Relaxed structures from a DFT study of interstitial O near the interface of SiO2 on Si(110)

They can include metastable forms and reference structures, such as a clean host or a free molecule. Learned potentials proposed many of the starting structures, and made any amorphous part.

A periodic cell (H12O147Si304, charge -1, net moment 1 μB), relaxed in HSE06:
463
Lattice="10.8886 11.5491 0 -10.8886 11.5491 0 -0.1241 0.8352 31.0585" pbc="T T T"
Si 1.524 4.088 0.549
Si 1.522 15.648 0.536
Si -9.386 11.862 0.64
Si 1.511 11.861 0.645
Si 2.863 6.039 0.706
Si -2.931 6.09 0.653
Si 1.445 7.899 0.699
Si -8.166 9.865 0.729
Si 2.734 9.866 0.742
Si -2.959 13.708 0.659
Si 7.925 13.718 0.658
Si -2.931 17.631 0.652
Si 2.868 17.6 0.685
Si 1.434 19.446 0.679
Si -2.827 9.931 0.822
Si 8.051 9.93 0.818
Si -7.979 13.745 0.79
Si 2.904 13.754 0.793
Si -4.206 8.039 0.874
Si 6.679 8.031 0.871
Si -4.266 11.764 0.861
Si 6.62 11.77 0.857
Si -4.212 15.681 0.872
Si 6.673 15.691 0.873
Si 0.027 4.119 2.444
Si 0.03 15.671 2.438
Si 0.008 0.299 2.509
Si -1.385 2.204 2.456
Si -1.369 6.044 2.461
Si 0.015 11.848 2.513
Si -1.379 13.752 2.454
Si -1.37 17.592 2.46
Si -0.004 7.961 2.568
Si -1.345 9.91 2.629
Si -0.009 19.51 2.557
Si -1.351 21.459 2.623
Si 4.072 6.039 2.72
Si -6.897 9.883 2.712
Si 4 9.884 2.723
Si 4.069 17.593 2.707
Si -5.509 7.996 2.79
Si 5.382 7.992 2.793
Si -5.546 11.798 2.788
Si 5.345 11.804 2.789
Si -6.83 13.758 2.806
Si 4.056 13.762 2.808
Si -5.484 15.67 2.803
Si 5.401 15.676 2.803
Si 1.288 4.131 4.481
Si -2.697 6.047 4.466
Si 1.301 7.967 4.545
Si -9.595 11.834 4.514
Si 1.298 11.834 4.52
Si -2.7 13.748 4.463
Si 8.186 13.75 4.465
Si 1.288 15.681 4.477
Si -2.697 17.595 4.466
Si 1.296 19.517 4.536
Si 2.655 6.046 4.572
Si -4.057 7.974 4.607
Si 6.833 7.973 4.61
Si -8.255 9.899 4.592
Si -2.704 9.903 4.563
Si 2.638 9.9 4.601
Si 8.183 9.903 4.561
Si -4.065 11.822 4.589
Si 6.822 11.824 4.593
Si -8.254 13.759 4.626
Si 2.636 13.761 4.63
Si -4.047 15.674 4.612
Si 6.839 15.677 4.612
Si 2.653 17.598 4.562
Si -1.387 2.202 6.426
Si -0.037 4.132 6.429
Si -1.388 6.056 6.433
Si -1.385 13.749 6.425
Si -0.036 15.68 6.426
Si -1.388 17.604 6.432
Si -0.033 0.28 6.457
Si 4.063 6.048 6.468
Si -5.461 7.975 6.495
Si -0.03 7.973 6.481
Si 5.43 7.974 6.5
Si -6.829 9.903 6.472
Si -1.378 9.901 6.495
Si 4.062 9.903 6.483
Si -5.461 11.831 6.485
Si -0.03 11.828 6.463
Si 5.429 11.831 6.493
Si -6.827 13.758 6.495
Si 4.062 13.758 6.499
Si -5.453 15.677 6.496
Si 5.434 15.679 6.497
Si 4.06 17.598 6.461
Si -0.032 19.522 6.475
Si -1.379 21.451 6.491
Si 1.343 15.679 8.35
Si 1.343 4.132 8.353
Si -2.753 6.059 8.36
Si 2.71 6.054 8.391
Si -4.115 7.979 8.421
Si 1.353 7.979 8.393
Si 6.777 7.98 8.426
Si -8.179 9.904 8.4
Si -2.754 9.903 8.402
Si 2.714 9.904 8.413
Si 8.137 9.903 8.399
Si -9.539 11.831 8.372
Si -4.112 11.829 8.406
Si 1.351 11.828 8.379
Si 6.779 11.83 8.415
Si -8.183 13.758 8.405
Si -2.749 13.752 8.354
Si 2.706 13.755 8.409
Si 8.139 13.756 8.357
Si -4.106 15.679 8.412
Si 6.781 15.681 8.413
Si -2.751 17.606 8.361
Si 2.708 17.602 8.384
Si 1.35 19.527 8.388
Si -1.379 2.208 10.272
Si -0.022 4.138 10.274
Si -1.379 6.065 10.275
Si 4.067 6.06 10.316
Si -5.468 7.982 10.346
Si -0.008 7.983 10.318
Si -6.829 9.904 10.33
Si -1.374 9.902 10.308
Si 4.066 9.905 10.346
Si -10.905 11.832 10.291
Si -5.471 11.829 10.323
Si -0.015 11.825 10.301
Si 5.425 11.829 10.341
Si -6.828 13.758 10.324
Si -1.377 13.751 10.27
Si 4.062 13.754 10.328
Si -5.466 15.682 10.327
Si -0.021 15.681 10.271
Si 5.419 15.681 10.327
Si -1.376 17.611 10.274
Si 4.061 17.606 10.311
Si -0.01 19.531 10.315
Si -1.37 21.454 10.301
Si 5.428 7.984 10.355
Si 1.338 4.146 12.2
Si -2.741 6.066 12.196
Si 2.709 6.067 12.231
Si -2.73 9.904 12.228
Si 8.172 9.908 12.228
Si -9.551 11.828 12.22
Si -4.1 11.818 12.23
Si 1.34 11.818 12.234
Si -2.746 13.75 12.187
Si 2.691 13.748 12.234
Si -8.202 13.761 12.227
Si 8.145 13.758 12.194
Si -4.089 15.689 12.228
Si 1.338 15.683 12.197
Si 6.789 15.688 12.232
Si -2.734 17.615 12.197
Si 2.699 17.609 12.224
Si -4.101 7.992 12.268
Si 1.347 7.989 12.257
Si 6.802 7.997 12.274
Si -8.19 9.908 12.251
Si 2.717 9.908 12.279
Si 6.802 11.819 12.251
Si 1.339 19.533 12.255
Si -1.359 2.204 14.085
Si -0.024 4.14 14.114
Si -1.389 6.074 14.113
Si 4.107 6.09 14.13
Si -5.476 11.826 14.138
Si -1.37 13.743 14.086
Si 4.093 13.732 14.12
Si -6.799 13.756 14.109
Si -5.457 15.683 14.139
Si -0.034 15.681 14.104
Si 5.409 15.678 14.14
Si -1.381 17.625 14.112
Si 4.076 17.632 14.131
Si -0.01 23.384 14.144
Si -5.476 8.007 14.193
Si -0.02 7.987 14.183
Si 5.455 8.011 14.219
Si -6.86 9.91 14.197
Si -1.395 9.898 14.166
Si 4.068 9.914 14.229
Si -0.024 11.82 14.153
Si 5.463 11.824 14.191
Si -0.007 19.531 14.197
Si -1.363 21.45 14.157
Si 1.478 4.123 15.927
Si 1.457 15.676 15.917
Si -2.829 6.076 15.97
Si 2.728 6.082 16.016
Si -2.829 9.911 16.041
Si 8.131 9.895 16.031
Si -8.099 13.73 16.038
Si -2.697 13.737 16.005
Si 2.763 13.737 16.033
Si 8.231 13.769 16.023
Si -4.074 15.66 16.036
Si 6.798 15.65 16.027
Si -2.77 17.61 16.001
Si 2.699 17.644 16.022
Si 1.304 7.976 16.143
Si -8.232 9.908 16.134
Si -4.137 11.849 16.064
Si 6.845 11.845 16.12
Si -9.548 11.876 16.066
Si 1.334 11.859 16.084
Si -4.213 7.998 16.189
Si 6.756 7.996 16.21
Si 2.671 9.906 16.158
Si 1.268 19.536 16.192
Si 0.18 4.262 17.813
Si -1.391 5.981 17.78
Si 0.179 15.728 17.82
Si -1.345 17.511 17.839
Si -1.221 2.403 17.897
Si 4.056 5.982 17.947
Si -1.47 9.984 17.93
Si -1.258 13.881 17.884
Si -0.209 7.99 17.987
Si -5.482 11.776 18.014
Si -0.044 11.837 18.012
Si 5.425 11.822 18.014
Si -6.766 13.745 17.994
Si 4.112 13.759 17.965
Si -5.414 15.653 17.973
Si 5.467 15.672 17.971
Si 4.023 17.527 17.955
Si 5.291 7.95 18.147
Si 3.98 9.983 18.145
Si -10.746 12.033 18.09
Si -0.149 19.5 18.134
Si -5.653 7.96 18.158
Si -7.003 9.98 18.165
Si -1.01 21.647 18.704
O -2.282 5.537 19.104
O 8.307 10.252 19.149
O -2.287 14.304 19.102
O 8.622 14.344 19.117
O -2.293 17.052 19.115
O 0.999 4.395 19.25
H -7.666 13.812 19.176
H 3.216 13.762 19.157
O 1.047 15.763 19.229
O 3.145 5.916 19.312
O -2.345 10.116 19.322
O -4.483 11.682 19.322
O -9.678 11.991 19.319
O 6.387 15.695 19.345
O 3.103 17.403 19.306
O -7.984 10.243 19.418
O 0.856 11.629 19.376
O 6.234 11.783 19.448
O -4.507 15.672 19.358
O 3.111 10.292 19.526
O -4.804 7.68 19.565
O 6.07 7.672 19.588
Si -2.922 4.164 19.682
Si -2.926 15.676 19.683
O -0.172 21.716 20.115
Si 1.926 5.336 20.187
Si -3.457 10.842 20.234
Si 7.327 10.906 20.248
Si 1.921 16.747 20.183
Si 0.294 7.927 20.27
Si -9.399 10.559 20.328
Si 1.751 10.678 20.336
Si 0.523 19.431 20.472
O 1.035 9.29 20.733
O 1.091 6.596 20.759
O 1.023 17.903 20.817
H -1.027 7.91 20.924
O 1.628 20.489 20.975
Si -4.743 8.167 21.099
Si 6.101 8.184 21.112
O -4.19 9.684 21.086
O 6.653 9.7 21.088
H -0.799 19.482 21.128
O -2.62 4.156 21.244
O -2.599 15.645 21.239
O -2.798 11.881 21.282
O 8.04 11.902 21.299
O 2.477 4.491 21.434
O 2.532 15.881 21.388
O 1.926 11.468 21.726
O -6.202 8.18 21.796
O 4.621 8.214 21.786
O -9.211 11.364 21.758
O -3.836 7.195 22.049
O -3.919 18.755 22.084
O -7.909 13.574 22.256
O -5.986 15.404 22.314
O 4.965 15.491 22.36
O 3.155 13.57 22.451
Si -7.587 15.139 22.464
Si 3.381 15.166 22.521
Si -2.168 4.587 22.709
Si -2.197 16.124 22.704
O -1.669 6.132 22.81
Si -3.17 12.341 22.785
Si 7.686 12.355 22.808
O -4.264 13.515 22.803
O 6.616 13.55 22.844
O -1.735 17.679 22.794
Si -8.909 12.459 22.876
Si 2.07 12.495 22.962
O -0.962 3.668 23.225
O -0.975 15.238 23.247
Si -2.752 7.253 23.266
Si -2.802 18.799 23.275
Si -6.387 8.312 23.393
Si 4.435 8.314 23.389
O -2.409 8.838 23.447
O 0.713 13.252 23.425
Si -4.837 14.911 23.352
Si 6.09 14.959 23.402
O -2.488 20.391 23.448
O 0.676 1.672 23.472
O -3.581 15.915 23.541
O -3.524 4.385 23.589
O -3.845 11.114 23.555
O 6.989 11.13 23.562
O -1.836 12.772 23.561
O 9.019 12.762 23.592
O 3.19 9.25 23.759
O -7.562 9.312 23.785
H 0.477 21.165 23.855
Si -0.713 2.26 23.98
O 2.908 3.947 24.007
O 4.096 6.843 23.993
O -4.988 8.844 24.035
O 5.803 8.894 24.044
Si -0.689 13.82 23.966
O 2.946 15.592 24.033
O 4.123 18.404 24.009
Si -3.608 9.672 24.192
Si 7.212 9.684 24.195
O -8.237 11.754 24.183
O 2.618 11.718 24.273
H 0.372 9.103 24.585
O 0.765 9.972 24.651
Si -8.461 10.25 24.737
O 0.868 21.368 24.706
O -3.037 6.835 24.83
Si 2.358 10.202 24.766
O -5.567 14.781 24.801
O 5.347 14.838 24.846
O -3.078 18.375 24.836
Si -7.024 15.288 25.3
Si 3.888 15.351 25.336
Si 3.589 6.66 25.521
Si 3.586 18.244 25.529
O -0.809 2.529 25.583
O 1.991 6.945 25.642
O -0.782 14.067 25.575
O 1.986 18.484 25.624
O -3.244 9.909 25.748
O 7.585 9.91 25.749
O -0.601 7.144 25.945
O -0.629 18.658 25.939
O 3.955 5.178 26.044
Si -2.084 6.472 26.086
O -1.873 16.4 26.125
O 3.982 16.779 26.095
Si -2.106 17.999 26.079
O -1.828 4.88 26.155
O 2.871 9.963 26.289
O -7.995 10.073 26.287
H -4.185 12.236 26.256
H 6.637 12.23 26.282
O -7.639 14.19 26.296
O 3.25 14.229 26.294
O -6.558 7.84 26.378
O 4.361 7.781 26.38
Si 0.807 7.021 26.735
Si -1.432 14.977 26.745
Si 0.793 18.596 26.699
Si -1.436 3.436 26.761
Si -4.083 10.868 26.762
Si 6.761 10.861 26.78
O -5.538 10.239 26.948
O 5.313 10.216 26.983
Si 4.075 9.218 27.067
Si -6.811 9.285 27.056
O -2.771 7.037 27.433
O 8.125 14.353 27.45
O -2.789 18.56 27.432
O -2.743 14.324 27.45
O -9.511 12.832 27.61
O 1.388 12.845 27.607
O 0.894 5.743 27.688
O 1.015 8.28 27.709
Si -8.234 13.805 27.731
Si 2.655 13.833 27.728
O 0.895 17.335 27.691
O 1.005 19.862 27.67
O -0.404 3.578 28.003
O -0.399 15.155 27.981
O -3.38 10.866 28.217
O 7.489 10.861 28.222
O -0.999 12.012 28.383
O 9.87 12.011 28.38
O 2.186 3.609 28.493
O -1.186 9.416 28.536
O 2.181 15.183 28.489
O -1.202 20.961 28.533
Si 0.809 4.443 28.613
O -7.016 8.921 28.627
O 3.855 8.851 28.632
O -7.132 13.029 28.63
O 3.756 13.053 28.625
Si 0.806 16.027 28.597
O -3.514 4.963 28.741
O -3.5 16.483 28.747
Si -3.482 6.56 28.795
Si -10.343 12.103 28.78
Si 0.565 12.104 28.777
Si -3.424 14.888 28.806
Si 7.452 14.917 28.809
Si -3.48 18.079 28.799
O -4.989 7.146 28.877
Si 0.376 9.168 28.877
O 1.135 10.597 28.938
Si -1.945 10.798 28.9
Si 8.929 10.793 28.897
O -4.947 14.379 28.892
O 5.932 14.406 28.9
O -4.993 18.652 28.893
Si 0.364 20.714 28.858
O 1.113 22.147 28.953
Si -6.135 8.008 29.634
Si 4.752 7.965 29.649
Si -6.084 13.6 29.714
Si 4.8 13.617 29.717
O -2.608 6.994 30.103
O -2.58 14.454 30.132
O 8.302 14.482 30.129
O -2.607 18.527 30.103
O 0.581 4.844 30.163
O -10.211 12.862 30.206
O 0.696 12.854 30.206
O 0.573 16.405 30.156
O 0.497 8.505 30.341
O 0.496 20.037 30.319
O 3.751 18.566 30.434
O 3.754 6.98 30.46
O -2.064 10.882 30.503
O 8.815 10.88 30.5
H -7.348 10.708 30.648
O -5.37 12.441 30.583
O 5.514 12.453 30.579
O -5.376 8.993 30.662
O 5.506 8.971 30.66
H 3.551 10.701 30.659
O -6.894 14.574 30.718
O 3.99 14.586 30.724
H -5.3 16.564 30.804
H 5.585 16.58 30.805

A periodic cell (H12O147Si304, charge -2), relaxed in HSE06:
463
Lattice="10.8886 11.5491 0 -10.8886 11.5491 0 -0.1241 0.8352 31.0585" pbc="T T T"
Si 1.52 15.65 0.533
Si 1.522 4.088 0.552
Si -9.389 11.862 0.64
Si 1.508 11.861 0.643
Si -2.933 17.632 0.65
Si 2.861 6.038 0.709
Si -2.933 6.091 0.65
Si 1.443 7.899 0.699
Si -8.169 9.866 0.729
Si 2.732 9.867 0.741
Si -2.96 13.708 0.658
Si 7.921 13.719 0.659
Si 2.867 17.603 0.681
Si 1.431 19.447 0.679
Si -2.83 9.932 0.821
Si 8.048 9.93 0.817
Si -7.98 13.744 0.79
Si 2.9 13.755 0.792
Si -4.21 8.041 0.871
Si 6.675 8.031 0.87
Si -4.268 11.765 0.861
Si 6.616 11.771 0.856
Si -4.213 15.682 0.871
Si 6.67 15.693 0.873
Si 0.025 4.119 2.446
Si 0.03 15.673 2.437
Si 0.007 0.299 2.509
Si -1.388 2.204 2.456
Si -1.371 6.045 2.459
Si 0.014 11.848 2.513
Si -1.38 13.753 2.453
Si -1.373 17.593 2.459
Si -0.004 7.961 2.569
Si -1.346 9.911 2.627
Si -0.01 19.511 2.556
Si -1.354 21.459 2.623
Si 4.071 6.039 2.722
Si -6.898 9.883 2.712
Si 3.999 9.884 2.723
Si 4.068 17.593 2.704
Si -5.509 7.996 2.789
Si 5.382 7.992 2.793
Si -5.546 11.798 2.788
Si 5.344 11.804 2.789
Si -6.831 13.758 2.806
Si 4.054 13.763 2.806
Si -5.484 15.671 2.803
Si 5.4 15.677 2.803
Si 1.287 4.131 4.482
Si -2.697 6.047 4.466
Si 1.301 7.968 4.546
Si -9.596 11.834 4.515
Si 1.298 11.834 4.52
Si -2.699 13.749 4.463
Si 8.185 13.75 4.467
Si 1.287 15.681 4.477
Si -2.697 17.595 4.468
Si 1.295 19.517 4.536
Si 2.655 6.046 4.575
Si -4.058 7.974 4.606
Si 6.832 7.973 4.611
Si -8.255 9.899 4.592
Si -2.703 9.903 4.563
Si 2.639 9.9 4.602
Si 8.184 9.904 4.563
Si -4.065 11.823 4.589
Si 6.821 11.824 4.593
Si -8.253 13.759 4.627
Si 2.636 13.761 4.63
Si -4.047 15.675 4.613
Si 6.838 15.677 4.612
Si 2.653 17.599 4.561
Si -1.386 2.201 6.428
Si -0.036 4.131 6.432
Si -1.387 6.055 6.433
Si -1.384 13.75 6.426
Si -0.035 15.681 6.428
Si -1.388 17.605 6.434
Si -0.032 0.28 6.459
Si 4.064 6.049 6.471
Si -5.46 7.975 6.495
Si -0.029 7.973 6.483
Si 5.432 7.975 6.504
Si -6.829 9.903 6.473
Si -1.378 9.901 6.496
Si 4.063 9.903 6.485
Si -5.46 11.83 6.486
Si -0.029 11.828 6.464
Si 5.43 11.831 6.495
Si -6.827 13.758 6.496
Si 4.062 13.758 6.5
Si -5.451 15.677 6.498
Si 5.435 15.679 6.498
Si 4.06 17.598 6.461
Si -0.031 19.523 6.477
Si -1.38 21.451 6.494
Si 1.345 4.132 8.355
Si -2.751 6.058 8.362
Si 2.713 6.053 8.395
Si -4.114 7.979 8.421
Si 1.355 7.978 8.394
Si 6.779 7.981 8.431
Si -8.178 9.904 8.4
Si -2.752 9.902 8.403
Si 2.716 9.903 8.415
Si 8.141 9.904 8.406
Si -9.539 11.83 8.374
Si -4.11 11.83 8.407
Si 1.353 11.828 8.381
Si 6.781 11.829 8.418
Si -8.181 13.757 8.407
Si -2.747 13.753 8.356
Si 2.708 13.756 8.411
Si 8.141 13.755 8.36
Si -4.104 15.68 8.415
Si 1.344 15.679 8.352
Si 6.782 15.679 8.414
Si -2.749 17.607 8.365
Si 2.709 17.603 8.385
Si 1.35 19.527 8.391
Si -1.375 2.205 10.276
Si -0.017 4.136 10.278
Si -1.375 6.063 10.276
Si 4.071 6.062 10.32
Si -5.466 7.981 10.346
Si -0.005 7.982 10.32
Si -6.828 9.904 10.331
Si -1.371 9.902 10.308
Si 4.07 9.905 10.348
Si -10.902 11.829 10.294
Si -5.469 11.829 10.325
Si -0.012 11.826 10.303
Si 5.43 11.828 10.345
Si -6.826 13.759 10.327
Si -1.375 13.752 10.272
Si 4.065 13.751 10.331
Si -5.463 15.682 10.331
Si -0.019 15.683 10.275
Si 5.422 15.68 10.329
Si -1.376 17.613 10.279
Si 4.062 17.605 10.313
Si -0.008 19.533 10.319
Si -1.373 21.454 10.314
Si 5.434 7.984 10.364
Si 1.345 4.148 12.203
Si -2.736 6.063 12.198
Si 2.719 6.068 12.24
Si -8.191 9.907 12.25
Si -2.727 9.903 12.228
Si -9.554 11.827 12.227
Si -4.095 11.819 12.231
Si 1.345 11.818 12.235
Si 2.695 13.749 12.237
Si -8.201 13.758 12.23
Si -2.742 13.752 12.19
Si 8.151 13.75 12.199
Si -4.084 15.692 12.231
Si 1.34 15.683 12.201
Si 6.798 15.681 12.231
Si -2.73 17.621 12.206
Si 2.698 17.611 12.225
Si -4.097 7.99 12.267
Si 1.353 7.989 12.258
Si 6.806 8.004 12.284
Si 2.722 9.908 12.282
Si 8.189 9.907 12.254
Si 6.806 11.812 12.254
Si 1.335 19.534 12.265
Si -1.354 2.194 14.093
Si -0.022 4.133 14.114
Si -1.382 6.071 14.115
Si 4.125 6.105 14.135
Si -5.474 11.826 14.138
Si -1.364 13.746 14.087
Si 4.105 13.721 14.117
Si -6.795 13.757 14.11
Si -5.454 15.686 14.141
Si -0.03 15.686 14.11
Si 5.416 15.671 14.134
Si -1.375 17.632 14.121
Si 4.087 17.623 14.124
Si -0.02 23.361 14.145
Si -5.475 8.005 14.188
Si -0.014 7.986 14.184
Si 5.482 8.021 14.248
Si -6.859 9.909 14.195
Si -1.39 9.898 14.165
Si 4.08 9.914 14.225
Si -0.019 11.821 14.154
Si 5.479 11.821 14.202
Si -0.019 19.551 14.201
Si -1.409 21.453 14.219
Si 1.486 4.119 15.922
Si 1.47 15.668 15.92
Si -2.827 6.072 15.968
Si 2.738 6.079 16.015
Si -2.828 9.91 16.037
Si -8.103 13.717 16.035
Si -2.694 13.744 16.006
Si 2.779 13.731 16.032
Si 8.22 13.747 16.022
Si 6.806 15.642 16.021
Si -4.062 15.676 16.031
Si -2.776 17.643 16.003
Si 2.713 17.636 16.013
Si 1.317 7.977 16.141
Si -8.239 9.902 16.124
Si 6.889 11.781 16.1
Si -9.561 11.869 16.069
Si -4.134 11.852 16.064
Si 1.345 11.856 16.08
Si -4.21 7.996 16.183
Si 6.822 8.088 16.212
Si 2.687 9.907 16.157
Si 1.279 19.517 16.184
Si 8.338 9.933 16.281
Si 0.183 4.245 17.805
Si -1.383 5.97 17.774
Si 0.183 15.726 17.818
Si -1.331 17.506 17.822
Si -1.218 2.38 17.887
Si 4.073 5.994 17.942
Si -1.464 9.979 17.923
Si -1.248 13.876 17.881
Si -0.206 7.984 17.978
Si -5.487 11.772 18.01
Si -0.038 11.831 18.004
Si 5.47 11.813 17.994
Si -6.763 13.747 17.986
Si 4.137 13.741 17.96
Si -5.408 15.655 17.963
Si 5.473 15.667 17.963
Si 4.027 17.519 17.954
Si -5.655 7.957 18.15
Si 5.321 7.96 18.125
Si 4.003 9.989 18.143
Si -10.766 11.996 18.1
Si -7.012 9.975 18.154
Si -0.089 19.458 18.15
Si -1.062 21.583 18.541
O -2.27 5.531 19.103
O -2.274 14.296 19.104
O 8.636 14.339 19.116
O -2.279 17.045 19.104
O 1.009 4.394 19.238
H -7.662 13.812 19.169
H 3.236 13.752 19.15
O 1.03 15.789 19.239
O 3.158 5.919 19.307
O -2.34 10.116 19.317
O 8.339 10.152 19.261
O -4.487 11.676 19.321
O -9.708 11.997 19.337
O -4.498 15.665 19.347
O 6.397 15.691 19.336
O 3.111 17.393 19.306
O -8.005 10.233 19.398
O 0.858 11.624 19.372
O 6.29 11.773 19.425
O 3.125 10.302 19.524
O -4.793 7.682 19.554
O 6.071 7.682 19.587
Si -2.912 4.156 19.673
Si -2.916 15.674 19.67
O -0.13 21.597 19.971
Si 1.935 5.336 20.173
Si -3.454 10.84 20.227
Si 1.917 16.766 20.192
Si 0.304 7.927 20.259
Si -9.425 10.54 20.305
Si 1.762 10.678 20.327
Si 7.341 10.879 20.267
Si 0.536 19.459 20.477
O 1.097 6.593 20.748
O 1.051 9.287 20.725
H -1.012 7.916 20.923
O 1.059 17.928 20.859
O 1.64 20.505 21.03
Si -4.731 8.163 21.087
Si 6.081 8.189 21.11
O -4.181 9.681 21.085
O 6.591 9.719 21.122
H -0.785 19.471 21.141
O -2.621 4.151 21.241
O -2.605 15.643 21.233
O -2.798 11.878 21.279
O 8.034 11.886 21.327
O 2.48 4.493 21.427
O 2.526 15.864 21.38
O -9.262 11.367 21.744
O 1.924 11.468 21.722
O -6.187 8.167 21.79
O 4.598 8.188 21.784
O -3.82 7.194 22.037
O -3.936 18.758 22.084
O -7.929 13.568 22.245
O -5.992 15.387 22.309
O 4.959 15.494 22.36
O 3.16 13.565 22.466
Si -7.595 15.13 22.454
Si 3.375 15.164 22.517
Si -2.172 4.582 22.704
Si -2.204 16.124 22.695
O -1.662 6.124 22.81
Si -3.169 12.335 22.78
Si 7.672 12.35 22.824
O -4.27 13.501 22.807
O -1.748 17.678 22.793
Si -8.935 12.451 22.858
O 6.609 13.551 22.851
Si 2.068 12.49 22.961
O -0.974 3.662 23.233
O -0.979 15.24 23.243
Si -2.743 7.248 23.259
Si -4.841 14.902 23.347
Si -2.814 18.802 23.266
Si -6.373 8.305 23.384
Si 4.417 8.301 23.383
O -2.391 8.831 23.447
O 0.712 13.251 23.425
Si 6.084 14.962 23.401
O -2.51 20.395 23.448
O 0.663 1.67 23.477
O -3.586 15.905 23.537
O -3.53 4.39 23.584
O -3.834 11.105 23.555
O 6.966 11.138 23.593
O -1.837 12.771 23.557
O 9.001 12.76 23.62
O 3.163 9.228 23.754
O -7.526 9.324 23.781
H 0.524 21.124 23.796
Si -0.724 2.254 23.987
O 2.904 3.939 24
O 4.089 6.831 23.998
O -4.968 8.824 24.029
O 5.777 8.894 24.044
Si -0.691 13.822 23.959
O 2.94 15.596 24.03
O 4.123 18.404 24.006
Si -3.595 9.662 24.187
Si 7.189 9.68 24.197
O -8.25 11.752 24.165
O 2.608 11.705 24.273
H 0.357 9.098 24.531
O 0.75 9.96 24.664
Si -8.456 10.246 24.716
O 0.882 21.335 24.661
O -3.035 6.832 24.824
Si 2.345 10.188 24.763
O -5.571 14.777 24.799
O 5.344 14.845 24.847
O -3.086 18.376 24.832
Si -7.029 15.28 25.293
Si 3.882 15.355 25.332
Si 3.584 6.651 25.525
Si 3.581 18.246 25.524
O -0.807 2.529 25.592
O 1.987 6.939 25.645
O -0.785 14.07 25.57
O 1.982 18.486 25.619
O -3.238 9.899 25.746
O 7.563 9.888 25.756
O -0.605 7.142 25.945
O -0.636 18.661 25.937
O 3.947 5.168 26.045
Si -2.087 6.47 26.083
O -1.878 16.403 26.123
O 3.972 16.782 26.094
Si -2.113 18.002 26.072
O -1.833 4.879 26.16
H -4.173 12.231 26.246
O 2.863 9.953 26.285
O -8.003 10.074 26.274
H 6.629 12.219 26.285
O -7.644 14.183 26.291
O 3.245 14.231 26.291
O -6.563 7.841 26.375
O 4.356 7.771 26.387
Si 0.802 7.019 26.736
Si -1.436 14.979 26.739
Si 0.788 18.598 26.693
Si -1.439 3.435 26.764
Si 6.75 10.85 26.784
Si -4.081 10.863 26.752
O -5.543 10.244 26.928
Si -6.817 9.29 27.043
O 5.3 10.213 26.998
Si 4.064 9.21 27.069
O -2.777 7.037 27.429
O -2.746 14.325 27.447
O -2.794 18.56 27.428
O 8.121 14.353 27.452
O -9.516 12.831 27.61
O 1.383 12.846 27.605
O 0.886 5.742 27.691
O 1.011 8.278 27.711
Si -8.237 13.803 27.727
Si 2.651 13.835 27.725
O 0.892 17.337 27.686
O 1.002 19.863 27.666
O -0.41 3.577 28.01
O -0.403 15.158 27.976
O -3.385 10.86 28.211
O 7.485 10.855 28.223
O -1.004 12.01 28.379
O 9.866 12.009 28.38
O 2.182 3.608 28.488
O -1.189 9.415 28.536
O 2.176 15.184 28.486
O -1.205 20.959 28.532
Si 0.805 4.442 28.614
O 3.842 8.843 28.634
O -7.014 8.934 28.618
O -7.135 13.029 28.628
O 3.751 13.054 28.623
Si 0.803 16.03 28.593
O -3.521 4.965 28.74
O -3.504 16.483 28.746
Si -3.487 6.562 28.791
Si -10.348 12.103 28.78
Si 0.56 12.104 28.774
Si -3.427 14.888 28.803
Si 7.447 14.919 28.809
Si -3.484 18.08 28.796
O -4.993 7.15 28.873
Si 0.372 9.167 28.876
O 1.131 10.597 28.935
Si -1.951 10.796 28.896
Si 8.925 10.79 28.896
O -4.949 14.378 28.889
O 5.927 14.407 28.898
O -4.997 18.651 28.893
Si 0.362 20.713 28.856
O 1.11 22.147 28.952
Si -6.138 8.016 29.627
Si 4.747 7.962 29.65
Si -6.087 13.6 29.712
Si 4.795 13.618 29.715
O -2.613 6.995 30.099
O -2.583 14.455 30.129
O 8.297 14.485 30.129
O -2.61 18.527 30.099
O 0.581 4.843 30.165
O -10.215 12.861 30.206
O 0.69 12.852 30.205
O 0.571 16.407 30.151
O 0.494 8.506 30.342
O 0.495 20.036 30.316
O 3.744 18.576 30.426
O 3.754 6.975 30.464
O -2.071 10.884 30.498
O 8.813 10.878 30.499
H -7.353 10.709 30.646
O -5.372 12.442 30.581
O 5.51 12.454 30.577
O -5.378 8.997 30.658
O 5.501 8.971 30.658
H 3.546 10.703 30.656
O -6.897 14.574 30.716
O 3.985 14.587 30.721
H -5.301 16.563 30.803
H 5.582 16.581 30.804
